First-principles data

- I8 Na6 Pd1 [I4/mmm]: r²SCAN+rVV10 density ρ 4.19 g cm⁻³, energy relative to competing phases 40 meV atom⁻¹, atomisation energy per atom 2.72 eV per atom
- B4 Co9 Ni2 U3 [P6/mmm]: DFT (r2SCAN) density ρ 11.27 g cm⁻³, energy relative to competing phases 5 meV atom⁻¹, atomisation energy per atom 5.44 eV per atom, N(EF) 0.78 per eV per atom
- MoBrF2 [Immm]: r²SCAN+rVV10 density ρ 4.39 g cm⁻³, atomisation energy per atom 4.22 eV per atom
- Ba1 Mo1 O6 Ra2 [C2/m]: DFT (r2SCAN) density ρ 7.43 g cm⁻³, atomisation energy per atom 5.49 eV per atom
- WMoCl6 [P-31m]: r²SCAN+U+rVV10 density ρ 4.03 g cm⁻³, energy relative to competing phases 41 meV atom⁻¹
- Br8 Ga2 Pd1 [C2/m]: r²SCAN+rVV10 density ρ 4.31 g cm⁻³, energy relative to competing phases 1 meV atom⁻¹, atomisation energy per atom 2.80 eV per atom
- Fe1 O3 Rh1 [R3m]: r²SCAN+U density ρ 6.39 g cm⁻³, energy relative to competing phases 29 meV atom⁻¹
- Ge1 Sc1 Y1 [P4/nmm]: DFT (r2SCAN) density ρ 4.93 g cm⁻³, energy relative to competing phases 25 meV atom⁻¹, atomisation energy per atom 4.84 eV per atom, N(EF) 0.62 per eV per atom
- LaMn2O5(OH) [Cm]: r²SCAN+rVV10 density ρ 5.22 g cm⁻³, atomisation energy per atom 5.45 eV per atom
- Cs1 F7 Fe2 [Pmc21]: r²SCAN+U density ρ 4.04 g cm⁻³, energy relative to competing phases 3 meV atom⁻¹
- beta-NiUO4: r²SCAN+U density ρ 8.26 g cm⁻³, energy relative to competing phases 5 meV atom⁻¹
- Rb2ZnF4 [Pbam]: r²SCAN+rVV10 density ρ 4.38 g cm⁻³, energy relative to competing phases 97 meV atom⁻¹, atomisation energy per atom 3.79 eV per atom
- F6 Ni1 Tc1 [Pn-3]: r²SCAN+U density ρ 4.22 g cm⁻³, energy relative to competing phases 14 meV atom⁻¹
- Tl4TaS4Br [I-4]: rev-vdW-DF2 density ρ 6.26 g cm⁻³
- Cd2 Mn3 Te5 [Cm]: r²SCAN+rVV10 density ρ 5.87 g cm⁻³, energy relative to competing phases 81 meV atom⁻¹, atomisation energy per atom 3.02 eV per atom
- Li3 Sm1 Tl4 [Pmma]: DFT (r2SCAN) density ρ 8.98 g cm⁻³, energy relative to competing phases 20 meV atom⁻¹, N(EF) 0.35 per eV per atom